Computed values

Ba2 O6 Ti1 Zr1 (space group #225), +1% uniaxial strain along [001]; PET-OMAD-S (machine-learned potential); strain-induced change in total energy 1.014 meV/atom; uniaxial stress (+ tensile, − compressive) 2.404 GPa
Mo3C2P (space group R32), +1% biaxial strain in the (0001) plane; PET-OMat-S (machine-learned potential); strain-induced change in total energy 3.354 meV/atom; avg. in-plane stress (+ = tension) 4.423 GPa
YHf2Ta (space group Pmm2), -2.4% biaxial strain in the (001) plane; PET-OMat-S (machine-learned potential); strain-induced change in total energy 10.23 meV/atom; avg. in-plane stress (+ = tension) -2.843 GPa
L12 FeNi3 (space group Pm-3m), +1.5% uniaxial strain along [111]; EAM (force field); strain-induced change in total energy 3.777 meV/atom; uniaxial stress (+ tensile, − compressive) 7.476 GPa
Li6PBi (space group P-6m2), +0.75% biaxial strain in the (0001) plane; PET-OMAD-S (machine-learned potential); strain-induced change in total energy 0.578 meV/atom; avg. in-plane stress (+ = tension) 0.697 GPa
Ba4 O12 Pb1 Sn1 Zr2 (space group #139), +3.38% shear strain between [110] and [001]; SevenNet-l3i5 (machine-learned potential); strain-induced change in total energy 4.099 meV/atom; shearing stress 2.520 GPa
Ca1 O6 Sn1 Sr1 Ti1 (space group #82), -1.5% biaxial strain in the (100) plane, other dimensions held; rigid-ion Morse (force field); strain-induced change in total energy 7.254 meV/atom; avg. in-plane stress (+ = tension) -6.542 GPa
Mg1 O2 Sn1 (space group #11), +1% uniaxial strain along [010], other dimensions held; MACE-MPA-0 (machine-learned potential); strain-induced change in total energy 0.332 meV/atom; uniaxial stress (+ tensile, − compressive) 0.653 GPa
Al2 Br1 Cl2 P1 (space group #10), +4.5% shear strain between [001] and [010]; PBE+D3(BJ); strain-induced change in total energy 1.463 meV/atom
GaVC2 (space group P3m1), +3% uniaxial strain along [0001]; DFT (PBEsol); strain-induced change in total energy 2.271 meV/atom; uniaxial stress (+ tensile, − compressive) 1.758 GPa
trigonal LiNbO3, -0.5% biaxial strain in the (10-10) plane; DFT-LDA; strain-induced change in total energy 0.431 meV/atom; avg. in-plane stress (+ = tension) -1.370 GPa
Mo2GaC MAX phase (space group P63/mmc), -2.4% biaxial strain in the (0001) plane; DFT (PBEsol) (remark: doubtful); strain-induced change in total energy 10.26 meV/atom
La2 Mo1 N4 V1 (space group #187), +1% biaxial strain in the (0001) plane; PET-MAD-S 1.6 (machine-learned potential) (remark: doubtful: the cell isn't fully relaxed); strain-induced change in total energy 0.009 meV/atom; avg. in-plane stress (+ = tension) 2.240 GPa
marshite (CuI), -2.25% biaxial strain in the (111) plane, other dimensions held; PET-OMAD-S (machine-learned potential); strain-induced change in total energy 9.887 meV/atom; avg. in-plane stress (+ = tension) -2.788 GPa
Hf3 O8 Zr1 (space group #12), -3% biaxial strain in the (001) plane; PET-OMAD-S+D3(BJ) (machine-learned potential); strain-induced change in total energy 19.72 meV/atom; avg. in-plane stress (+ = tension) -8.617 GPa
C1 Mg1 Ni3 (space group #221), -1.6% uniaxial strain along [001]; MACE-MPA-0 (machine-learned potential); strain-induced change in total energy 2.440 meV/atom; uniaxial stress (+ tensile, − compressive) -4.424 GPa
As1 Fe3 P2 Rh3 (space group #6), +2.25% uniaxial strain along [010]; MACE-MPA-0 (machine-learned potential); strain-induced change in total energy 2.418 meV/atom; uniaxial stress (+ tensile, − compressive) 2.720 GPa
Au2 Bi1 O4 Sc1 (space group #164), -0.75% biaxial strain in the (0001) plane; AM05; strain-induced change in total energy 0.693 meV/atom; avg. in-plane stress (+ = tension) -0.969 GPa
Al1 Ga1 In2 N4 (space group #8), -0.75% uniaxial strain along [100]; PET-OMat-S (machine-learned potential); strain-induced change in total energy 0.630 meV/atom; uniaxial stress (+ tensile, − compressive) -1.978 GPa
La2Ru3Pt3B4 (space group P6/mmm), -2% biaxial strain in the (10-10) plane; PET-OMat-S (machine-learned potential); strain-induced change in total energy 11.84 meV/atom; avg. in-plane stress (+ = tension) -6.967 GPa
Mg1 O4 Sn1 Zn2 (space group #111), +1.6% uniaxial strain along [001]; MACE-MPA-0+D3(BJ) (machine-learned potential); strain-induced change in total energy 0.440 meV/atom; uniaxial stress (+ tensile, − compressive) 0.658 GPa
Te2 W1, two-dimensional (2D) nanosheet, -0.8% uniaxial strain in its plane, at right angles to a shortest lattice vector; r2SCAN+rVV10; strain-induced change in total energy 0.729 meV/atom; uniaxial stress as force per unit width (positive for tension) -0.775 N/m
Al1 Ga1 O3 (space group #161), +0.5% uniaxial strain along [0001]; MACE-MPA-0+D3(BJ) (machine-learned potential); strain-induced change in total energy 0.224 meV/atom; uniaxial stress (+ tensile, − compressive) 1.567 GPa
Ti3C2Ge (space group P63/mmc), -1.2% biaxial strain in the (0001) plane; PET-OMAD-S (machine-learned potential); strain-induced change in total energy 4.086 meV/atom; avg. in-plane stress (+ = tension) -4.634 GPa